Calculated properties

At the LAK level, trigonal ScIn2Al3N6 (space group No. 157) (remark: doubtful: it includes the strain energy of another functional's geometry) shows an enthalpy of mixing ΔH_mix from the P3m1 end members InAlN2 and ScAlN2 of -3.122 meV/atom. At the LAK level, trigonal Sc2InAl3N6 (space group No. 157) (remark: doubtful: it includes the strain energy of another functional's geometry) shows an enthalpy of mixing ΔH_mix from the P3m1 end members InAlN2 and ScAlN2 of -2.038 meV/atom.